First-principles data

- Cu6Au5Ga [Cmmm]: DFT (r2SCAN) DOS at the Fermi level (SOC included) 0.29 per eV per atom